Calculated properties

With r2SCAN+rVV10, we obtain for a gain peak (mostly the antisymmetric N-C stretch of CH3 bonded to N) in the infrared difference spectrum (after less before, reacting groups only, field normal to the surface, 20 cm-1 line width) of the step SiMe3(NMe2) → SiMe3* + NMe2* on bare InAs(110) (1.6 nm² cell) (remark: not checked against measurements; the product may have lower forms) an integrated absorption intensity A gained per cell, as for one IR line of equal height of 1.3 km/mol. With transition-state theory on PBEsol with r2SCAN+rVV10's prefactor, we obtain for a single Mn adatom on Pt(111) under 3% of biaxial compression (remark: not checked against measurements) a site-to-site jump frequency per path along the easiest direction at 25 °C of 1.4e+10 s⁻¹ and a site-to-site jump frequency per path along the easiest direction at 100 °C of 3.9e+10 s⁻¹. Calculations on Zn on Al's site in zinc-blende AlAs (F-43m) (in its lowest form at each charge) with DFT-HSE06 (remark: not checked against measurements) yield a CTL (0/-1) referenced to the valence band edge, cell volume changed hydrostatically by -1.5% of 0.127 eV, a CTL (0/-1) referenced to the valence band edge, cell volume changed hydrostatically by +1.5% of 0.126 eV, a thermodynamic transition level 0/-1 above the valence band edge for -2% biaxial strain on (001), in the most stable defect orientation of 0.121 eV, a thermodynamic transition level 0/-1 above the valence band edge for +2% biaxial strain on (001), in the most stable defect orientation of 0.067 eV, a defect level E(0/-1) − E_v in the most stable orientation, uniaxially stressed along [110] to -1% strain of 0.110 eV and a defect level E(0/-1) − E_v in the most stable orientation, uniaxially stressed along [110] to +1% strain of 0.116 eV. With PBEsol on r2SCAN geometries, we obtain for a Bi dopant on an Al site in ruthenium aluminide (RuAl) (No. 221) (rich limits set by the pure elements or spontaneous vacancies, ignoring other compounds) (remark: not checked against measurements) a defect formation energy of dissolved Bi, Ru-rich chemical potentials, bulk Bi reference of 1.46 eV and a defect formation energy of dissolved Bi, Al-rich chemical potentials, bulk Bi reference of 2.71 eV. With HISS, we obtain for F_i in a-In-Ga-Zn-O (In:Ga:Zn = 5:1:6) (site where it relaxes to a fluoride ion in the -1 charge state, F coordinated to two Zn (2.07, 2.11 Å) and one In (2.19 Å), Fermi level at the CBM, referenced to ½F2) (remark: a learned potential made the glass; not checked against measurements; one site in one model) a defect formation energy, q = -1 of -3.93 eV. With optB88-vdW//rev-vdW-DF2, we obtain for the reaction MoCp(CO)2(NO)* → MoCp(CO)2* + NO* on Mo(111) (remark: the same calculation in rev-vdW-DF2 missed its lab check; an adsorbate's ring lies on the surface, and has nearly left its metal; it probably has a faster way to split) a transition-state energy relative to the adsorbed reactant of 0.06 eV. Calculations on the band of the Si-O stretch of O bonded to Ga and Si (mixed with the Ga-O stretch of O bonded to Ga and Si; one mode per cell) at the reacting site after the step O-H* + SiMe3(NMe2) → O-SiMe3* + HNMe2 on GaAs(110) with OH and H coadsorbed one per site on all first-layer Ga and As atoms respectively (1.4 nm² per periodic cell) with DFT-PBEsol (remark: the product may have lower forms) yield an avg. bond length (stretching bonds) of 1.654 Å. Calculations on the dissociation of HCO* into CO* and H* on the Si-terminated HfSi(210) surface (lattice parameters b < c < a) with rev-vdW-DF2 (remark: this method missed its lab check) yield a transition-state energy relative to the adsorbed reactant of 0.62 eV. Calculations on the etch step (*Ge)2(*GeBr)GeBr + F(g) → (*Ge)2GeBrF + *GeBr• (F• breaking the Ge-Ge dimer bond) on Ge(100) 2×1 with both atoms of every dimer bearing one Br (1.28 nm² slab cell) with r2SCAN+rVV10 (remark: its electronic state is in doubt; the saddle covers only a later part of the step) yield a ΔZPE from the path's initial state to the transition state of -0.01 eV and a ZPE correction to E_TS (referenced to separated reactants) of 0.04 eV. With HSE06-D3(BJ)//r2SCAN+rVV10 with a ωB97M-V cluster correction, we obtain for the reaction O-H* + BCl3 + H2O → O-BCl2* + HCl + H2O (first ligand exchange) on (101) surface of α-cristobalite SiO2 with 4.9 Q³ silanols per nm² (A_cell = 1.63 nm²) (remark: not checked against measurements) an E_ads of both molecules co-adsorbed before reaction, negative when bound of -1.55 eV, a reaction energy after byproduct desorption, relative to the separated reactants of -0.72 eV, a relative energy of the adsorbed product state before desorption (separated reactants = 0) of -1.39 eV and an E_des of both gaseous products of 0.67 eV. With ωB97X-D3(BJ), we obtain for the gas-phase formation of Nb(CH3CH2O)F4 and HF from NbF5 and CH3CH2OH by protonolysis a length of the reacting Nb–F bond in the first reactant of 1.87 Å, a Mayer's bond order for the reacting niobium-fluorine bond in the first-listed reactant of 0.93, a Hirshfeld partial charge on the Nb atom of the first reactant of 1.16 e, a r(H-O) for the reacting bond of reactant 2 of 0.96 Å and a Mayer bond order of the second reactant's reacting hydrogen–oxygen bond of 0.98. With PBEsol ΔSCF on r2SCAN+rVV10 geometries, we obtain for a surface Co atom (bonded to 9 Co, and to Mo of the adsorbate; 0.1 Å below the adsorbate-free surface's top heavy atom) beside the adsorbed product of the step MoO2Cl2 → MoO2Cl* + Cl* on bare Co(0001) surface (adsorbate coverage of 1.19 per nm²) (remark: its lab check passed, but had no case like this; the product may have lower forms; about the mean of a spin-split line) a XPS chemical shift of Co 2p3/2 from the substrate component of 0.15 eV. With DFT-HSE06, we obtain for the Y_Hf-H_i associate in HfO2 (Pca21, orthorhombic) (charge -1, spin 1/2, about C1 symmetry, nucleus: Hf with 7 O at 2.03 to 2.26 Å, 4.35 Å from the atom with the most spin) (remark: this charge is never the stable one; the electron may be partly the host's own; the isotropic part lacks core polarization) a Hf-177 isotropic HFCC of 17.8 MHz and a dipolar ¹⁷⁷Hf hyperfine coupling constant T (A∥ = a_iso + 2T) of 0.89 MHz. Calculations on the Si_Al-Si_Al associate in α-Al2O3 (R-3c, rhombohedral) (charge +1, spin 1/2, about C1 symmetry, nucleus: O with 1 Si at 1.70 Å and 2 Al at 1.85 to 1.96 Å, 2.45 Å from the atom with the most spin) with r2SCAN on HSE06 geometries (remark: this charge is never the stable one; the sign means little, as η is near 1) yield a ¹⁷O quadrupolar coupling constant C_Q of 4.01 MHz. With DLPNO-CCSD(T)/CBS//B3LYP-D4 plus ωB97M-V/SMD solvation, we obtain for the aqueous reaction of HF with GeF3-NH2 (a model cluster for the oxidised surface of germanium nitride) that breaks the Ge–N bond (3 extra explicit H2O, [etchant] = 1 M, associative pathway) (remark: this method missed its lab check) a fourth-TS Gibbs energy measured from the separated reactants, Ge-N breaks and 3 H transfers, 25 °C of 17.2 kJ/mol and a product-complex free energy at 25 °C, referenced to the free reactants of -74.4 kJ/mol. Calculations on the post-reaction complex for the gas-phase ligand metathesis SiH(OCH3)3 + AlH3 → SiH2(OCH3)2 + AlH2(CH3O) (spin-zero state) with r2SCAN-D4//ωB97X-D3(BJ) (remark: not checked against measurements) yield a ΔH(298 K) relative to separated reactants of -129.4 kJ/mol. With DFT-r2SCAN, we obtain for a Ga vacancy near the interface of Al2O3 on Ga-terminated GaAs(001) (6.1 Å into the GaAs from interface 1, the upper cation-terminated (001) face of GaAs against Al2O3, at a site bonded to 4 As) (remark: one site in one model; the defect moves or rebonds away from this site; not converged with the cell's size; a broken-symmetry spin state; the same calculation in HSE06 missed its lab check) a U_eff = E(q+1) + E(q−1) − 2E(q) at q = 0 of -0.75 eV and a U_eff = E(q+1) + E(q−1) − 2E(q) at q = -1 of 0.26 eV. With B3LYP-D4/C-PCM, we obtain for the transition state in the aqueous oxidation of the Ge-Si bond of GeH2(SiH3)-SiH3 (a cluster model of SiGe) by H2O2 with H3O⁺ (3 further explicit waters, etchant at 1 mol/L, its parts already together, one-step oxidation; at this point: Ge-O forms, Si-O forms, Ge-Si breaks, O-O breaks and 2 H transfers) an imaginary frequency magnitude of 435 cm⁻¹. Calculations on a free-standing 1.13 nm thick (11-20) film of MoP (P-6m2) (7 atomic layers, with 5.6 F atoms/nm² adsorbed in an ordered layer on the top face) with DFT-r2SCAN (remark: magnetic here, unlike the bulk, perhaps spuriously; functionals differ widely on its moments) yield a maximum atomic magnetic moment of 1.38 μB, a lowest signed atom-resolved magnetic moment (positive along the largest moment) of -0.03 μB and a sum of local magnetic moments per 15-atom cell of 1.65 μB. With r2SCAN+rVV10//rev-vdW-DF2, we obtain for the reaction Al(CH3)3* → Al(CH3)2* + CH3* on Al/Ni-terminated NiAl(110) precovered with 1.2 dmap per nm² (1.64 nm² cell, dmap: 1-dimethylamino-2-propoxide) (remark: the same calculation in rev-vdW-DF2 missed its lab check on clean surfaces' barriers; the layer rearranges into a lower form than its reference; counts from the reactant's rearranged layer; the top may be too high, as its layer is in a higher form than the reactant's; the search may have missed a lower arrangement of the layer) a transition-state energy relative to the adsorbed reactant of 0.21 eV. Calculations on an O atom (neighbours Zn at 2.02 Å (which has 4 O), In at 2.12 Å (5 O), Zn at 2.16 Å (5 O), In at 2.19 Å (4 O); 2.85 Å from the defect) at an O vacancy (charge 0; the missing O was bonded to 2 In and 1 Zn; nearest metals Zn at 1.6 Å, In at 1.7 Å, In at 1.8 Å, In at 3.3 Å and Zn at 3.6 Å) in amorphous indium zinc oxide with an atomic In:Zn ratio of 1:2 with r2SCAN with half a core hole (remark: such values missed their lab check; a learned potential made the glass) yield an E_onset(with defect) − E_onset(without defect) for the same atom's O K-edge absorption of -0.56 eV and a ΔE_centroid (O K-edge XAS, relative to the same atom without the defect) of -0.19 eV. Calculations on the Be_Al-Si_Al associate in wurtzite AlN (charge +1, spin 1/2, about Cs symmetry, nucleus: N with 4 Al at 1.89 to 1.90 Å, 2.89 Å from the atom with the most spin, mean of 2 alike) with r2SCAN on HSE06 geometries yield a C_Q(¹⁴N) of 0.24 MHz and a spin-up minus spin-down electron count in the atom's Voronoi cell of 0.049 electrons. Calculations on the etch step (*Si)2(*SiCl)SiCl + H2O(g) + H2O(g) → (*Si)2(*SiCl)Si(OH) + HCl(g) + H2O(g) (H2O replacing Cl, with a second H2O as the proton's relay) on Si(100)-(2×1), with one Cl on each dimer atom (1.18 nm² cell) with HSE06-D3(BJ)//r2SCAN+rVV10 with a ωB97M-V cluster correction (remark: r2SCAN+rVV10 missed its lab check on barriers) yield an energy barrier measured from the path's initial state of 0.36 eV. With binary-encounter-Bethe (BEB) theory on G0W0 levels//ωB97X-D3(BJ), we obtain for gaseous GeCl3(NHtBu) (name: (tert-butylamino)trichlorogermane) (remark: not checked against measurements) an incident electron energy at maximum ionization cross section of 71 eV.